Computed values

bare Cu(111), reaction [C6H6N]* + Hf(OiPr)4 → OiPr* + [C6H6N]Hf(OiPr)3 (Hf(OiPr)4 = tetraisopropoxohafnium) at a full inhibitor layer of aniline (bound by aniline → C6H6N* + ½ H2; 5.4 per nm²), 1.48 nm² cell, gas at 10 Pa by transition-state theory on optB88-vdW//r²SCAN+rVV10 (remark: not checked against measurements; a surface atom is drawn up, over an unknown barrier; an inhibitor lifts off the surface, over an unknown barrier; an unconfirmed saddle; with estimated vibrations) -> log10 k_fwd (k_fwd in s⁻¹, adsorbed reactant) at 250 °C -1.3
amorphous MoO3 with 4.1 × 10¹⁴ OH/cm² (model of Mo native oxide), reaction Ru(EtCp)(NC4H4) → C11H12NRu* + H* (by C-H scission; Ru(EtCp)(NC4H4) = (ethylcyclopentadienyl)(pyrrolyl)ruthenium), 1.46 nm² cell, gas at 10 Pa by transition-state theory on rev-vdW-DF2//r²SCAN+rVV10 (remark: this method missed its lab check on sticking probabilities; an upper limit; from a constrained structure, not a true saddle; its electronic state is in doubt; one patch of a glass that a learned potential made; with estimated vibrations) -> log10 k_fwd (k_fwd in s⁻¹, adsorbed reactant) at 250 °C -13.9
amorphous Si3N4 with surface densities of 4.3 NH2 and 4.3 NH per nm², reaction Si(NCO)4 → SiC4N4O4* (in which the surface's Si-N bond parts), 1.16 nm² cell, gas at 10 Pa by transition-state theory on rev-vdW-DF2//r²SCAN+rVV10 (remark: this method missed its lab check on sticking probabilities; its edge-sharing tetrahedra may be unusually reactive; one patch of a glass that a learned potential made; the adsorbed and transition states count from slightly different forms of the surface; the reference surface relaxed to a lower form; the slab has a lower form; the surface rearranged as it relaxed; with estimated vibrations) -> log10 k_fwd (k_fwd in s⁻¹, adsorbed reactant) at 250 °C 4.6
bare W(110), reaction [C4H9S]* + Al(iBu)3 → iBu* + [C4H9S]Al(iBu)2 (Al(iBu)3 = triisobutylaluminium) at a full inhibitor layer of butanethiol (bound by BuSH → C4H9S* + ½ H2; 6.1 per nm²), less one molecule per cell,, 1.48 nm² cell, gas at 10 Pa by transition-state theory on optB88-vdW//r²SCAN+rVV10 (remark: not checked against measurements; from a constrained structure, not a true saddle; the reference layer relaxed to a lower form; with estimated vibrations) -> log10 k_fwd (k_fwd in s⁻¹, adsorbed reactant) at 250 °C -32.5
wurtzite CoO(0001) with 5.7 bridging OH per nm² (a model of native cobalt oxide), reaction O-[C6H11]* + MoCl5 → O-MoCl4* + [C6H11]Cl* at a full inhibitor layer of 3-hexyne (bound by hexyne + H* → C6H11*; 2.8 per nm²), less one molecule per cell,, 1.40 nm² cell, gas at 10 Pa by transition-state theory on HSE06-D3(BJ)//r²SCAN+rVV10 (remark: not checked against measurements; an unconfirmed saddle; its electronic state is in doubt; with estimated vibrations) -> log10 k_fwd (k_fwd in s⁻¹, adsorbed reactant) at 400 °C -10.3
bare Ru(0001) slab, reaction Si(OH)(OtBu)3 → Si(OH)(OtBu)2* + OtBu* (Si(OH)(OtBu)3 = tris(tert-butoxy)(hydroxy)silane) at a full inhibitor layer of aniline (bound by aniline → C6H6N* + ½ H2; 1.9 per nm²), 1.57 nm² cell, gas at 10 Pa by transition-state theory on rev-vdW-DF2//r²SCAN+rVV10 (remark: not checked against measurements; from a constrained structure, not a true saddle; the inhibitors move aside, over an unknown barrier; with estimated vibrations) -> log10 k_fwd (k_fwd in s⁻¹, adsorbed reactant) at 250 °C -24.3
(101) surface of α-cristobalite SiO2 with 4.9 Si–H bonds per nm², reaction HfCp(NMe2)3 → Hf(C5H5)(NMe2)2* + NMe2* (opening one of the surface's Si-O bonds; HfCp(NMe2)3 = (cyclopentadienyl)tris(dimethylamido)hafnium), 1.63 nm² cell, gas at 10 Pa by transition-state theory on optB88-vdW//r²SCAN+rVV10 (remark: r2SCAN+rVV10 missed its lab check on sticking probabilities; a lower path may exist; with estimated vibrations) -> log10 k_fwd (k_fwd in s⁻¹, adsorbed reactant) at 250 °C -16.6
amorphous HfO2 with 6.7 OH/nm², reaction SiMe3(NEt2) → SiMe3* + NEt2* (with one of the surface's OH pulled off it and onto the Si, so that the unit has no bond to the surface; SiMe3(NEt2) = (diethylamino)trimethylsilane), 1.19 nm² cell, gas at 10 Pa by transition-state theory on optB88-vdW//r²SCAN+rVV10 (remark: r2SCAN+rVV10 missed its lab check on sticking probabilities; one patch of a glass that a learned potential made; with estimated vibrations) -> log10 k_fwd (k_fwd in s⁻¹, adsorbed reactant) at 250 °C -5.7
amorphous Al2O3 with 7.2 OH/nm², reaction [C6H6N]* + GaCl3 → Cl* + [C6H6N]GaCl2 at a full inhibitor layer of aniline (bound by aniline + OH* → C6H6N* + H2O; 4.5 per nm²), less one molecule per cell,, 1.11 nm² cell, gas at 10 Pa by transition-state theory on ωB97M-V//r²SCAN+rVV10 (remark: not checked against measurements; from a constrained structure, not a true saddle; one patch of a glass that a learned potential made; the slab has a lower form; with estimated vibrations) -> log10 k_fwd (k_fwd in s⁻¹, adsorbed reactant) at 250 °C 5.1
dimerized Si(100)-(2×1) surface saturated with one Cl atom per dimer atom, reaction Hf(MeCp)2Me(OMe) → HfC13H17O(Cl)* + CH3* (in which the surface's Si-Cl bond parts, with what it took from the surface in brackets; Hf(MeCp)2Me(OMe) = methoxo(methyl)bis(methylcyclopentadienyl)hafnium), 1.18 nm² cell, gas at 10 Pa by transition-state theory on optB88-vdW//r²SCAN+rVV10 (remark: r2SCAN+rVV10 missed its lab check on sticking probabilities; with estimated vibrations) -> log10 k_fwd (k_fwd in s⁻¹, adsorbed reactant) at 250 °C -4.7
wurtzite ZnO(0001) surface hydroxylated with 5.6 OH/nm² at bridging sites, reaction HfCp(NMe2)3 → Hf(C5H5)(NMe2)2* + NMe2* (HfCp(NMe2)3 = (cyclopentadienyl)tris(dimethylamido)hafnium), 1.08 nm² cell, gas at 10 Pa by transition-state theory on optB88-vdW//r²SCAN+rVV10 (remark: r2SCAN+rVV10 missed its lab check on sticking probabilities; a lower, reacted state exists; includes a rearrangement of the surface; the adsorbed molecule has a nearly broken bond; the polar slab has an unscreened field; the saddle may be that of another motion; with estimated vibrations) -> log10 k_fwd (k_fwd in s⁻¹, adsorbed reactant) at 250 °C 6.2
bare TaN(100), cubic phase, distorted, reaction Hf(OiPr)4 → Hf(OiPr)3* + OiPr* (Hf(OiPr)4 = tetraisopropoxohafnium), 1.54 nm² cell, gas at 10 Pa by transition-state theory on optB88-vdW//r²SCAN+rVV10 (remark: r2SCAN+rVV10 missed its lab check on sticking probabilities; a structure isn't fully relaxed; its electronic state is in doubt; the ideal slab's distortion is peculiar to this cell; with estimated vibrations) -> log10 k_fwd (k_fwd in s⁻¹, adsorbed reactant) at 250 °C -3.9